Computed values

We ran r2SCAN on stannite Cu2ZnGeS4 (+3% uniaxial strain along [001]) and found that its median ħω of optical transitions is 5.070 eV, its E_strained − E_unstrained is 3.143 meV/atom and its uniaxial tensile stress (negative in compression) is 1.965 GPa.
We ran LDA on TiNi2Ga (P4/mmm) (on the lattice of TiNi2Al) and found that its average DOS within approximately ±0.2 eV of the Fermi level is 0.848 states/eV per atom and its ⟨v_F⟩ is 3.012 10⁵ m/s.
When UAsTe (P4/nmm) is calculated with r2SCAN (remark: doubtful; without LO-TO splitting), the highest-frequency Γ mode without LO–TO splitting is 180 1/cm.
We ran HSE06 on CoNi12Ag3 (P4/mmm) (remark: doubtful: the cells may be in different spin or electronic states, so their differences needn't come from the stated change) and found that its average DOS within approximately ±0.4 eV of the Fermi level is 0.474 states/eV per atom, its spin polarization around the Fermi energy is -54.86 % and its largest local spin magnetic moment μ_spin is 2.284 μ_B.
When UPt2Ge2 (P4/nmm) is calculated with r2SCAN (remark: doubtful: it includes the strain energy of another functional's geometry), the enthalpy of formation is -0.7 eV/atom.
When InGa2Se4 (P-42m) (-1.2% biaxial strain in the (100) plane) is calculated with r2SCAN, the average DOS within approximately ±0.2 eV of the Fermi level is 0.324 states/eV per atom.
We ran PET-OMAD-S (machine-learned potential) on KAuC2N2 (R-3m) and found that its Hill-averaged shear modulus G_H is 8.09 GPa, its Hill-averaged Young's modulus is 20.32 GPa, its elastic constant C11 is 14.93 GPa, its elastic constant C12 is 1.89 GPa, its elastic constant C13 is 16.09 GPa and its elastic constant C33 is 84.12 GPa.
We ran PBEsol on Rb3NiO2 (P4_2/mnm) (spins alternating (001) planes) and found that its average DOS within approximately ±0.4 eV of the Fermi level is 0.471 states/eV per atom, its largest local spin magnetic moment μ_spin is 0.777 μ_B and its energy with respect to the ferromagnetically initialized state is 5.17 meV per Ni atom.
We ran r2SCAN on Nb6MnMg (Pm-3) (-0.8% uniaxial strain along [111]) (remark: doubtful) and found that its average DOS within approximately ±0.2 eV of the Fermi level is 0.708 states/eV per atom.
We ran HSE06 on SrPbMgH6 (P3m1) and found that its computed minimum direct band gap is 3.033 eV, its Hill-averaged shear modulus G_H is 23.97 GPa, its Hill-averaged Young's modulus is 57.62 GPa, its elastic constant C11 is 65.12 GPa, its elastic constant C12 is 11.72 GPa and its elastic constant C13 is 17.08 GPa.
We ran HSE12s on CrAsS2 (C2/m) (on the lattice of CrSbS2) and found that its average DOS within approximately ±0.4 eV of the Fermi level is 0.164 states/eV per atom and its largest local spin magnetic moment μ_spin is 3.026 μ_B.
We ran BLYP on CsOsBr6 (R-3m) and found that its largest local spin magnetic moment μ_spin is 1.868 μ_B.